When the O atom (of those within 4 Å) whose 1s level changes most at an O vacancy (charge +2) in Ga-Zn-O in the amorphous phase (Ga:Zn at. ratio 1:2) is calculated with r²SCAN with half a core hole (remark: such values missed their lab check; a learned potential made the glass; most sites include a lasting rearrangement of the glass), the arithmetic mean of the oxygen K-edge onsets of 31 sites (defined at 0.25 Mb, 1 eV spectral broadening, energy axis calibrated with the measured ZnO peak) is 532.14 eV, the photon energy at which the O K-edge absorption cross-section rises to 0.25 Mb (lowest of 31 sites, 1 eV broadening, calibrated on the experimental ZnO peak) is 531.09 eV, the upper end of the range of oxygen K-edge onsets across 31 sites (defined at 0.25 Mb, 1 eV spectral broadening, energy axis calibrated with the measured ZnO peak) is 533.07 eV, the standard deviation (1σ) of the O K-edge absorption onset over 31 sites is 0.49 eV, the photon energy at which the O K-edge cross-section first reaches 0.25 Mb, averaged over the 5 sites bonded to 2 Ga and 1 Zn (1 eV broadening, calibrated to the measured ZnO peak) is 532.40 eV and the photon energy at which the O K-edge cross-section first reaches 0.25 Mb, averaged over the 4 sites bonded to 2 Ga and 2 Zn (1 eV broadening, calibrated to the measured ZnO peak) is 532.55 eV.
When a single W adatom on Ru(0001) with Ga in a quarter of its top layer is calculated with GGA-PBEsol (remark: the added element's arrangement is assumed), the shortest interatomic distance to Ru at the top of the lowest hopping barrier is 2.21 Å, the perpendicular height at the transition state for the most favourable hop, referenced to the clean surface's highest atom is 1.42 Å, the Bader charge at the saddle point of the lowest-barrier hop is 0.38 e and the abs(ms) of the adatom from Hirshfeld partitioning, saddle point of the lowest-barrier hop is 0.00 μB.